Calculated properties

With HSE06 hybrid DFT, we obtain for S on O's site in beta-Ga2O3 [C2/m] (on the O site with 3 Ga neighbours at a mean 1.91 Å, net spin 1 μB at charge +1 and 0 μB at charge 0) (remark: one charge is never the lowest (negative U); such barriers missed their lab check, and real ones can be far lower) a classical electron trapping barrier from configuration-coordinate potential energy curves, defect charge +1 before capture of 0.63 eV and a Marcus-theory energy barrier to electron capture, initial charge +1 of 1.09 eV.